Simulation summary

transition-state theory on rev-vdW-DF2//r²SCAN+rVV10 gives the reaction [C4H9S]* + Ru(tmm)(CO)3 → [C4H9S]Ru(tmm)(CO)2* + CO (Ru(tmm)(CO)3 = tricarbonyl(trimethylenemethane)ruthenium) at a full inhibitor layer of butanethiol (bound by BuSH → C4H9S* + H*; 0.8 per nm²) on bare amorphous HfO₂ surface (cell footprint 1.19 nm², gas pressure set to 10 Pa) (remark: not checked against measurements; an unconfirmed saddle; one patch of a glass that a learned potential made; with estimated vibrations) a log₁₀ of the net reaction rate per surface site (s⁻¹) at 150 °C, side reactions ignored of -9.8, a log₁₀ of the net reaction rate per surface site (s⁻¹) at 250 °C, side reactions ignored of -7.9 and a log₁₀ of the net reaction rate per surface site (s⁻¹) at 350 °C, side reactions ignored of -6.6.
transition-state theory on optB88-vdW//r²SCAN+rVV10 predicts that the reaction Ta(NMe2)5 → Ta(NMe2)4* + NMe2* (Ta(NMe2)5 = pentakis(dimethylamido)tantalum) at a full inhibitor layer of aniline (bound by aniline → C6H6N* + ½ H2; 3.9 per nm²), less one molecule per cell, on bare TaN(100) (cubic, distorted) (cell footprint 1.54 nm², gas pressure set to 10 Pa) (remark: not checked against measurements; a product has no bond to the surface, and might desorb; from a constrained structure, not a true saddle; its electronic state is in doubt; the ideal slab's distortion is peculiar to this cell; with estimated vibrations) has a log₁₀ of the net reaction rate per surface site (s⁻¹) at 150 °C, side reactions ignored of -20.5, a log₁₀ of the net reaction rate per surface site (s⁻¹) at 250 °C, side reactions ignored of -17.6 and a log₁₀ of the net reaction rate per surface site (s⁻¹) at 350 °C, side reactions ignored of -15.8.
transition-state theory on optB88-vdW//r²SCAN+rVV10 predicts that the reaction [C6H5O3P]H* + Ru(EtCp)2 → [C6H5O3P]Ru(EtCp)* + EtCpH (Ru(EtCp)2 = bis(ethylcyclopentadienyl)ruthenium) at a full inhibitor layer of phenylphosphonic acid (bound by PhPO3H2 + OH* → PC6H6O3* + H2O; 3.4 per nm²) on amorphous SiO₂ with 4.1 OH per 100 Å² of surface (cell footprint 1.45 nm², gas pressure set to 10 Pa) (remark: not checked against measurements; from a constrained structure, not a true saddle; one patch of a glass that a learned potential made; the slab has a lower form; with estimated vibrations) has a log₁₀ of the net reaction rate per surface site (s⁻¹) at 150 °C, side reactions ignored of -19.1, a log₁₀ of the net reaction rate per surface site (s⁻¹) at 250 °C, side reactions ignored of -16.1 and a log₁₀ of the net reaction rate per surface site (s⁻¹) at 350 °C, side reactions ignored of -14.0.
transition-state theory on r²SCAN+rVV10 predicts that the reaction Hf(OiPr)4 → Hf(OiPr)3* + OiPr* (Hf(OiPr)4 = tetraisopropoxohafnium) at a full inhibitor layer of aniline (bound by aniline → C6H6N* + ½ H2; 2.7 per nm²), less one molecule per cell, on clean W(110) surface (cell footprint 1.48 nm², gas pressure set to 10 Pa) (remark: not checked against measurements; a lower path may exist; an unconfirmed saddle; the product can fall back, so it assumes a further step that takes 1 s; with estimated vibrations) has a log₁₀ of the net reaction rate per surface site (s⁻¹) at 150 °C, side reactions ignored of -1.4, a log₁₀ of the net reaction rate per surface site (s⁻¹) at 250 °C, side reactions ignored of -4.6 and a log₁₀ of the net reaction rate per surface site (s⁻¹) at 350 °C, side reactions ignored of -6.8.
transition-state theory on optB88-vdW//r²SCAN+rVV10 gives the reaction CoCp(CO)2 → Co(C5H5)(CO)* + CO* (CoCp(CO)2 = dicarbonyl(cyclopentadienyl)cobalt) at a full inhibitor layer of butanethiol (bound by BuSH → C4H9S* + ½ H2; 6.1 per nm²), less one molecule per cell, on clean Cu(111) surface (cell footprint 1.48 nm², gas pressure set to 10 Pa) (remark: not checked against measurements; the product can fall back, so it assumes a further step that takes 1 s; the top may be a constrained point on the way into the layer; with estimated vibrations) a log₁₀ of the net reaction rate per surface site (s⁻¹) at 150 °C, side reactions ignored of -29.2, a log₁₀ of the net reaction rate per surface site (s⁻¹) at 250 °C, side reactions ignored of -26.2 and a log₁₀ of the net reaction rate per surface site (s⁻¹) at 350 °C, side reactions ignored of -24.1.
transition-state theory on HSE06-D3(BJ)//r²SCAN+rVV10 predicts that the reaction Hf(MeCp)2Me(OMe) → Hf(MeCp)2(OMe)* + Me* (opening one of the surface's Si-Si bonds; Hf(MeCp)2Me(OMe) = methoxo(methyl)bis(methylcyclopentadienyl)hafnium) on H-passivated Si(100)-2×1 with each dimer atom bonded to one H (cell footprint 1.18 nm², gas pressure set to 10 Pa) (remark: r2SCAN+rVV10 missed its lab check on sticking probabilities; from a constrained structure, not a true saddle; the product can fall back, so it assumes a further step that takes 1 s; with estimated vibrations) has a log₁₀ of the net reaction rate per surface site (s⁻¹) at 150 °C, side reactions ignored of -11.0, a log₁₀ of the net reaction rate per surface site (s⁻¹) at 250 °C, side reactions ignored of -9.6, a log₁₀ of the net reaction rate per surface site (s⁻¹) at 350 °C, side reactions ignored of -9.7 and a log₁₀ of the net reaction rate per surface site (s⁻¹) at 450 °C, side reactions ignored of -10.6.
transition-state theory on HSE06-D3(BJ)//r²SCAN+rVV10 gives the reaction O-H* + Ru(EtCp)2 → O-Ru(EtCp)* + EtCpH (Ru(EtCp)2 = bis(ethylcyclopentadienyl)ruthenium) at a full inhibitor layer of butanethiol (bound by BuSH + OH* → C4H9S* + H2O; 5.8 per nm²), less one molecule per cell, on La₂O₃(0001) (hexagonal, hydroxylated, 10.0 OH/nm²) (cell footprint 1.20 nm², gas pressure set to 10 Pa) (remark: not checked against measurements; from a constrained structure, not a true saddle; the final products' energy is unknown; the slab has a lower form; the surface has many forms, and lower ones may exist; with estimated vibrations) a log₁₀ of the net reaction rate per surface site (s⁻¹) at 150 °C, side reactions ignored of -77.3, a log₁₀ of the net reaction rate per surface site (s⁻¹) at 250 °C, side reactions ignored of -62.9 and a log₁₀ of the net reaction rate per surface site (s⁻¹) at 350 °C, side reactions ignored of -53.0.
transition-state theory on optB88-vdW//r²SCAN+rVV10 gives the reaction C2H5S* → C2H5* + S* at a full inhibitor layer of ethanethiol (bound by EtSH → C2H5S* + ½ H2; 5.9 per nm²) on bare Mo(110) (1.54 nm² cell) (remark: r2SCAN+rVV10 missed its lab check on layers' densities and losses; the loss may only thin the layer; the product can fall back, so it assumes a further step that takes 1 s; the products may lie far above their lowest places; with estimated vibrations) a log₁₀ of the net reaction rate per surface site (s⁻¹) at 150 °C, side reactions ignored of -1.8, a log₁₀ of the net reaction rate per surface site (s⁻¹) at 250 °C, side reactions ignored of -1.5, a log₁₀ of the net reaction rate per surface site (s⁻¹) at 350 °C, side reactions ignored of -1.3 and a log₁₀ of the net reaction rate per surface site (s⁻¹) at 450 °C, side reactions ignored of -1.1.
transition-state theory on optB88-vdW//r²SCAN+rVV10 gives the reaction C4H12NOSi* + H2 → C4H13NOSi + H* at a full inhibitor layer of bis(dimethylamino)dimethylsilane (bound by SiMe2(NMe2)2 + H* → SiC4H12N* + C2H7N; 2.8 per nm²) on Co native oxide surface model: wurtzite CoO(0001), 5.7 OH/nm², all bridging (cell footprint 1.40 nm², gas pressure set to 10 Pa) (remark: r2SCAN+rVV10 missed its lab check on layers' densities and losses; this method nearly closes the oxide's gap) a log₁₀ of the net reaction rate per surface site (s⁻¹) at 150 °C, side reactions ignored of -6.9, a log₁₀ of the net reaction rate per surface site (s⁻¹) at 250 °C, side reactions ignored of -3.9, a log₁₀ of the net reaction rate per surface site (s⁻¹) at 350 °C, side reactions ignored of -2.5 and a log₁₀ of the net reaction rate per surface site (s⁻¹) at 450 °C, side reactions ignored of -1.7.
transition-state theory on rev-vdW-DF2//r²SCAN+rVV10 gives the reaction NiCp2 → Ni(C5H5)* + C5H5* (NiCp2 = bis(cyclopentadienyl)nickel) at a full inhibitor layer of aniline (bound by aniline → C6H6N* + ½ H2; 4.5 per nm²), less one molecule per cell, on TiN(100) (clean surface) (cell footprint 1.78 nm², gas pressure set to 10 Pa) (remark: not checked against measurements; from a constrained structure, not a true saddle; the final products' energy is unknown; with estimated vibrations) a log₁₀ of the net reaction rate per surface site (s⁻¹) at 150 °C, side reactions ignored of -36.7, a log₁₀ of the net reaction rate per surface site (s⁻¹) at 250 °C, side reactions ignored of -29.7 and a log₁₀ of the net reaction rate per surface site (s⁻¹) at 350 °C, side reactions ignored of -24.8.
transition-state theory on optB88-vdW//r²SCAN+rVV10 predicts that the reaction [C2H3O2]H* + Ru(EtCp)2 → [C2H3O2]Ru(EtCp)* + EtCpH (Ru(EtCp)2 = bis(ethylcyclopentadienyl)ruthenium) at a full inhibitor layer of acetic acid (bound by AcOH + OH* → C2H3O2* + H2O; 3.9 per nm²) on amorphous Ta2O5 with 4.7 OH per nm² (1.27 nm² cell, gas at 10 Pa) (remark: not checked against measurements; one patch of a glass that a learned potential made; the reference layer relaxed to a lower form; the slab has a lower form; with estimated vibrations) has a log₁₀ of the net reaction rate per surface site (s⁻¹) at 150 °C, side reactions ignored of -6.5, a log₁₀ of the net reaction rate per surface site (s⁻¹) at 250 °C, side reactions ignored of -5.4 and a log₁₀ of the net reaction rate per surface site (s⁻¹) at 350 °C, side reactions ignored of -4.6.
transition-state theory on optB88-vdW//r²SCAN+rVV10 predicts that the reaction MoO2Cl2 → MoO2Cl2* (in which the surface's Ge-Si bond parts) on H-terminated Si₀.₅Ge₀.₅(100)-(2×1) (one H per dimer atom) (cell footprint 1.22 nm², gas pressure set to 10 Pa) (remark: r2SCAN+rVV10 missed its lab check on sticking probabilities; a spin crossing wasn't calculated; a structure isn't fully relaxed; one random arrangement of the alloy; the product can fall back, so it assumes a further step that takes 1 s; with estimated vibrations) has a log₁₀ of the net reaction rate per surface site (s⁻¹) at 150 °C, side reactions ignored of -5.4, a log₁₀ of the net reaction rate per surface site (s⁻¹) at 250 °C, side reactions ignored of -4.4, a log₁₀ of the net reaction rate per surface site (s⁻¹) at 350 °C, side reactions ignored of -4.4 and a log₁₀ of the net reaction rate per surface site (s⁻¹) at 450 °C, side reactions ignored of -5.6.
transition-state theory on rev-vdW-DF2//r²SCAN+rVV10 predicts that the reaction Ru(cymene)(chd) → Ru(cymene)* + chd (Ru(cymene)(chd) = (1,3-cyclohexadiene)(p-cymene)ruthenium) on hydroxylated m-ZrO₂(-111) with 4.5 bridging OH/nm² (cell footprint 1.33 nm², gas pressure set to 10 Pa) (remark: this method missed its lab check on sticking probabilities; a higher saddle may lie on the way; a lower path may exist; an approximate top, which may be no true saddle; crowded by its periodic images; other bonds change too) has a log₁₀ of the net reaction rate per surface site (s⁻¹) at 150 °C, side reactions ignored of -19.5, a log₁₀ of the net reaction rate per surface site (s⁻¹) at 250 °C, side reactions ignored of -15.9, a log₁₀ of the net reaction rate per surface site (s⁻¹) at 350 °C, side reactions ignored of -13.4 and a log₁₀ of the net reaction rate per surface site (s⁻¹) at 450 °C, side reactions ignored of -11.6.
transition-state theory on optB88-vdW//r²SCAN+rVV10 gives the reaction WF5* + H2 → WHF4* + HF on a-Si₃N₄ (4.3 NH₂/nm², 4.3 NH/nm²) after the reaction N-H* + WF₆ → N-WF₅* + HF (cell footprint 1.16 nm², gas pressure set to 10 Pa) (remark: not checked against measurements; its edge-sharing tetrahedra may be unusually reactive; one patch of a glass that a learned potential made; the precursor's own reaction is doubtful; the slab has a lower form) a log₁₀ of the net reaction rate per surface site (s⁻¹) at 150 °C, side reactions ignored of -13.9, a log₁₀ of the net reaction rate per surface site (s⁻¹) at 250 °C, side reactions ignored of -10.2, a log₁₀ of the net reaction rate per surface site (s⁻¹) at 350 °C, side reactions ignored of -7.7 and a log₁₀ of the net reaction rate per surface site (s⁻¹) at 450 °C, side reactions ignored of -6.0.
transition-state theory on r²SCAN+rVV10 predicts that the reaction [C12H28NSi]* + Ru(EtCp)2 → EtCp* + [C12H28NSi]Ru(EtCp)* (Ru(EtCp)2 = bis(ethylcyclopentadienyl)ruthenium) at a full inhibitor layer of (dimethylamino)dimethyl(octyl)silane (bound by SiMe2(nOct)(NMe2) → SiC12H28N* + ½ H2; 1.9 per nm²), less one molecule per cell, on clean Ru(0001) surface (cell footprint 1.57 nm², gas pressure set to 10 Pa) (remark: not checked against measurements; a structure isn't fully relaxed; from a constrained structure, not a true saddle; the final products' energy is unknown; the reference layer relaxed to a lower form; with estimated vibrations) has a log₁₀ of the net reaction rate per surface site (s⁻¹) at 150 °C, side reactions ignored of -35.9, a log₁₀ of the net reaction rate per surface site (s⁻¹) at 250 °C, side reactions ignored of -28.6 and a log₁₀ of the net reaction rate per surface site (s⁻¹) at 350 °C, side reactions ignored of -24.2.
transition-state theory on r²SCAN+rVV10 predicts that the reaction C4H9S* → C4H8 + SH* at a full inhibitor layer of butanethiol (bound by BuSH + OH* → C4H9S* + H2O; 5.5 per nm²) on wurtzite-phase ZnO(0001) hydroxylated to a coverage of 5.6 bridge-bonded OH per nm² (supercell area of 1.44 nm²) (remark: this method missed its lab check on layers' densities and losses; the polar slab has an unscreened field) has a log₁₀ of the net reaction rate per surface site (s⁻¹) at 150 °C, side reactions ignored of -17.6, a log₁₀ of the net reaction rate per surface site (s⁻¹) at 250 °C, side reactions ignored of -11.6, a log₁₀ of the net reaction rate per surface site (s⁻¹) at 350 °C, side reactions ignored of -7.4 and a log₁₀ of the net reaction rate per surface site (s⁻¹) at 450 °C, side reactions ignored of -4.4.
transition-state theory on rev-vdW-DF2//r²SCAN+rVV10 gives the reaction Ru(acac)(CO)2* + H2 → RuH(CO)2* + Hacac on amorphous MoO3 with 4.1 OH per nm² (a model of molybdenum's native oxide), carrying the product of O-H* + Ru(acac)2(CO)2 → O-Ru(acac)(CO)2* + Hacac (cell footprint 1.46 nm², gas pressure set to 10 Pa) (remark: not checked against measurements; a lower path may exist; one patch of a glass that a learned potential made; the precursor's own reaction is doubtful) a log₁₀ of the net reaction rate per surface site (s⁻¹) at 150 °C, side reactions ignored of -18.4, a log₁₀ of the net reaction rate per surface site (s⁻¹) at 250 °C, side reactions ignored of -14.1, a log₁₀ of the net reaction rate per surface site (s⁻¹) at 350 °C, side reactions ignored of -11.1 and a log₁₀ of the net reaction rate per surface site (s⁻¹) at 450 °C, side reactions ignored of -9.0.